{"compound": "marcasite-type ruthenium diarsenide", "system": "under biaxial strain of +3% in the (001) plane", "method": "DFT-PBE", "remark": "doubtful", "direction-averaged hole mass m_h (harmonic mean) [m_0]": 1.102}
{"compound": "BiAlSe₃", "space_group": "R3c", "method": "r2SCAN+D3(BJ)", "direction-averaged hole mass m_h (harmonic mean) [m_0]": 0.497}
{"compound": "Pb₆SSe₂Te₃", "space_group": "C2", "system": "under biaxial strain of +0.8% in the (100) plane", "method": "DFT-PBE", "direction-averaged hole mass m_h (harmonic mean) [m_0]": 0.158, "E(ε) − E(0) [meV/atom]": 0.532, "mean in-plane normal stress in the tension-positive convention [GPa]": 0.340}
{"compound": "carbon dioxide", "space_group": "P6₂22", "method": "DFT (LDA)", "remark": "doubtful", "direction-averaged hole mass m_h (harmonic mean) [m_0]": 1.633}
{"compound": "Ti₂N₂O", "space_group": "Cmc2₁", "method": "DFT-PBEsol", "remark": "doubtful", "direction-averaged hole mass m_h (harmonic mean) [m_0]": 1.781}
{"compound": "Ta₃NbO₁₀", "space_group": "Pmm2", "method": "GLLB-SC", "direction-averaged hole mass m_h (harmonic mean) [m_0]": 2.095}
{"compound": "rubidium trifluorocadmate", "space_group": "Pm3̄m", "system": "under biaxial strain of -1.5% in the (110) plane", "method": "RPBE", "remark": "doubtful", "direction-averaged hole mass m_h (harmonic mean) [m_0]": 1.043}
{"compound": "Sr₂SnPbO₆", "space_group": "Fm3̄m", "method": "DFT-r2SCAN", "remark": "doubtful", "direction-averaged hole mass m_h (harmonic mean) [m_0]": 1.075}
{"compound": "B1 sodium fluoride", "method": "PW91", "remark": "doubtful", "direction-averaged hole mass m_h (harmonic mean) [m_0]": 2.529}
{"compound": "zirconium disulphide", "space_group": "P2₁/c", "method": "GFN1-xTB (tight binding)", "direction-averaged hole mass m_h (harmonic mean) [m_0]": 0.745}
{"compound": "HfZr₂TiO₈", "space_group": "C222", "system": "under biaxial strain of -1% in the (001) plane", "method": "DFT-PBE", "remark": "doubtful", "direction-averaged hole mass m_h (harmonic mean) [m_0]": 2.734}
{"compound": "caesium tetrachloromercurate", "space_group": "P2₁", "system": "(010) biaxial strain, ε_∥ = +1.6%, ε_⊥ = 0", "method": "GLLB-SC", "remark": "doubtful", "direction-averaged hole mass m_h (harmonic mean) [m_0]": 1.749}
{"compound": "BaSnO₂", "space_group": "Cmc2₁", "method": "rVV10", "direction-averaged hole mass m_h (harmonic mean) [m_0]": 0.594}
{"compound": "In2GeSiO7", "space_group": "Cm", "system": "-3% uniaxial strain along [100]", "method": "GLLB-SC", "remark": "doubtful", "direction-averaged hole mass m_h (harmonic mean) [m_0]": 2.037}
{"compound": "molybdenum sulfoselenide", "space_group": "C2/m", "system": "under biaxial strain of -2% in the (100) plane", "method": "PBE+D3(BJ)", "direction-averaged hole mass m_h (harmonic mean) [m_0]": 0.982, "E(ε) − E(0) [meV/atom]": 12.38, "mean in-plane normal stress in the tension-positive convention [GPa]": -5.337}
{"compound": "Li2TaNbO6", "space_group": "R3", "system": "+1.5% biaxial strain in the (0001) plane, other dimensions held", "method": "DFT-PBE", "direction-averaged hole mass m_h (harmonic mean) [m_0]": 2.027, "E(ε) − E(0) [meV/atom]": 4.442, "mean in-plane normal stress in the tension-positive convention [GPa]": 4.470}
{"compound": "Ge₆STe₅", "space_group": "P1", "system": "under biaxial strain of +0.5% in the (001) plane", "method": "DFT-PBEsol", "direction-averaged hole mass m_h (harmonic mean) [m_0]": 0.166}
{"compound": "Mo₂SeS₃", "system": "2D slab", "method": "GFN1-xTB (tight binding)", "direction-averaged hole mass m_h (harmonic mean) [m_0]": 1.357}
{"compound": "In₂TeSe", "system": "2D slab", "method": "DFT (LDA)", "direction-averaged hole mass m_h (harmonic mean) [m_0]": 0.810}
{"compound": "In₃P₂As", "space_group": "Imm2", "method": "r2SCAN+D3(BJ)", "direction-averaged hole mass m_h (harmonic mean) [m_0]": 0.135}
{"compound": "cubic BaTiO3", "space_group": "Pm-3m", "method": "rSCAN", "remark": "doubtful", "direction-averaged hole mass m_h (harmonic mean) [m_0]": 1.177}
{"compound": "KLaHf2O6", "space_group": "Amm2", "method": "r2SCAN+rVV10", "direction-averaged hole mass m_h (harmonic mean) [m_0]": 1.396}
{"compound": "stannous selenide", "system": "2D slab, isotropic in-plane strain of -2%", "method": "DFT-PBE", "direction-averaged hole mass m_h (harmonic mean) [m_0]": 0.100, "E(ε) − E(0) [meV/atom]": 6.505, "mean in-plane 2D stress (positive = tensile) [N/m]": -1.184}
{"compound": "Zn6S2Se3Te", "space_group": "P3m1", "system": "+1.5% shear strain between [0001] and [1-100]", "method": "DFT-PBEsol", "remark": "doubtful: the gap is so narrow that the bands may be inverted", "direction-averaged hole mass m_h (harmonic mean) [m_0]": 0.271}